cubic Cu (space group Fm-3m), (111) cleavage through a layer of substitutional Al on Cu sites, Γ_Al = 6.03 nm⁻² (1 per 3 primitive 2D cells), cell charge q = 0, cleaved between atomic planes spaced by 2.06 Å; PBEsol on rescaled r2SCAN geometries (remark: the same calculation in r2SCAN missed its lab check); segregation energy per Al atom from the bulk to the relaxed fracture surface (negative for an embrittler) -0.26 eV; relative change in relaxed work of separation with respect to the pure crystal -7.8 %